(10-10)-oriented FeAl6Ge2 surface in No. 189, 11.7 Å film by r2SCAN+rVV10 => γ_surf 0.86 J m-2
PtTe in P42/mmc, (101) surface, 3.4 Å film by mBEEF (remark: doubtful: it includes the strain energy of another functional's geometry) => γ_surf 0.73 J m-2
(11-20)-oriented VTi3C3N surface in No. 160, 7.5 Å film by DFT (PBEsol) => γ_surf 3.56 J m-2
(010)-oriented YSeO3F surface in No. 11, 7.0 Å film by r2SCAN meta-GGA => γ_surf 0.46 J m-2